Calculated properties

At the r²SCAN+rVV10 level, hexagonal MoW2NbS8 [No. 187] (remark: doubtful) shows an electronic DOS in a window of about ±0.4 eV centered on the Fermi energy of 0.182 states/eV per atom.
According to rSCAN, rhombohedral ordered Si0.5Ge0.5(11-20) surface [No. 166] (5.9 Å film, hydrogen-capped) has an ionization potential (IP) of 4.92 eV.